{"compound": "ordered AlAs0.25P0.75", "space_group": "P-43m", "system": "neutral point defect As_Al, 32-atom simulation cell", "method": "GGA-PBE", "average outward breathing displacement of the defect's nearest neighbours [Å]": 0.137, "maximum displacement of a host atom from its unrelaxed position [Å]": 0.159}
{"compound": "GaAl3Sb2As2", "space_group": "Pm", "system": "neutral Al vacancy (site 3 of 3), 32-atom cell", "method": "r²SCAN", "average outward breathing displacement of the defect's nearest neighbours [Å]": -0.151, "maximum displacement of a host atom from its unrelaxed position [Å]": 0.190}
{"compound": "GaIn3PSb3", "space_group": "Amm2", "system": "neutral point defect V_Ga, 32-atom simulation cell", "method": "r²SCAN", "average outward breathing displacement of the defect's nearest neighbours [Å]": -0.335, "maximum displacement of a host atom from its unrelaxed position [Å]": 0.430}
{"compound": "NbTaTiC3", "space_group": "P3m1", "system": "neutral point defect V_Ti, 24-atom simulation cell", "method": "GGA-PBE", "average outward breathing displacement of the defect's nearest neighbours [Å]": 0.056, "maximum displacement of a host atom from its unrelaxed position [Å]": 0.079}
{"compound": "Rh4SrBaGe4", "space_group": "C2/m", "system": "neutral point defect V_Ge (site 2 of 2), 30-atom simulation cell", "method": "GGA-PBEsol", "average outward breathing displacement of the defect's nearest neighbours [Å]": 0.020, "maximum displacement of a host atom from its unrelaxed position [Å]": 0.158}
{"compound": "CoScTe", "space_group": "P-43m", "system": "neutral point defect Co_Sc (4-fold site), 24-atom simulation cell", "method": "GGA-PBEsol", "average outward breathing displacement of the defect's nearest neighbours [Å]": -0.068, "maximum displacement of a host atom from its unrelaxed position [Å]": 0.217}
{"compound": "Ge2SiN4", "space_group": "P21/m", "system": "neutral point defect V_N (site 2 of 4), 28-atom simulation cell", "method": "GGA-PBEsol", "average outward breathing displacement of the defect's nearest neighbours [Å]": -0.114, "maximum displacement of a host atom from its unrelaxed position [Å]": 0.359}
{"compound": "SnGeSi2O8", "space_group": "Pm", "system": "neutral point defect V_Si (site 2 of 2), 48-atom simulation cell", "method": "r²SCAN", "average outward breathing displacement of the defect's nearest neighbours [Å]": 0.197, "maximum displacement of a host atom from its unrelaxed position [Å]": 0.323}
{"compound": "InGaAl2N4", "space_group": "P-42m", "system": "neutral In vacancy, 32-atom cell", "method": "GGA-PBEsol", "average outward breathing displacement of the defect's nearest neighbours [Å]": 0.039, "maximum displacement of a host atom from its unrelaxed position [Å]": 0.046}
{"compound": "TiBe12", "space_group": "C2/m", "system": "neutral point defect V_Be (12-fold site), 26-atom simulation cell", "method": "GGA-PBEsol", "average outward breathing displacement of the defect's nearest neighbours [Å]": 0.011, "maximum displacement of a host atom from its unrelaxed position [Å]": 0.120}
{"compound": "beta1-ZnNi", "system": "neutral point defect Ni_Zn, (001)-oriented, in-plane biaxial strain of +3%, supercell size 32 atoms", "method": "GGA-PBE", "average outward breathing displacement of the defect's nearest neighbours [Å]": -0.021, "maximum displacement of a host atom from its unrelaxed position [Å]": 0.055}
{"compound": "Al5GaAs6", "space_group": "Pmm2", "system": "neutral point defect As_Al (site 3 of 3), 24-atom simulation cell", "method": "GGA-PBEsol", "average outward breathing displacement of the defect's nearest neighbours [Å]": 0.128, "maximum displacement of a host atom from its unrelaxed position [Å]": 0.131}
{"compound": "InNb3", "space_group": "Pm-3n", "system": "neutral point defect V_In, 32-atom simulation cell", "method": "GGA-PBEsol", "average outward breathing displacement of the defect's nearest neighbours [Å]": -0.068, "maximum displacement of a host atom from its unrelaxed position [Å]": 0.068}
{"compound": "2H-tungsten(IV) selenide", "system": "neutral point defect V_W, 24-atom simulation cell", "method": "PBE+D3(BJ)", "average outward breathing displacement of the defect's nearest neighbours [Å]": -0.038, "maximum displacement of a host atom from its unrelaxed position [Å]": 0.050}
{"compound": "GaVC2", "space_group": "Cm", "system": "neutral C vacancy (site 8 of 10), 40-atom cell", "method": "GGA-PBEsol", "average outward breathing displacement of the defect's nearest neighbours [Å]": -0.004, "maximum displacement of a host atom from its unrelaxed position [Å]": 0.175}
{"compound": "ordered Sn0.25Si0.25Ge0.5", "space_group": "Cm", "system": "neutral point defect Si_Sn (site 2 of 3), 36-atom simulation cell", "method": "GGA-PBEsol", "average outward breathing displacement of the defect's nearest neighbours [Å]": -0.169, "maximum displacement of a host atom from its unrelaxed position [Å]": 0.186}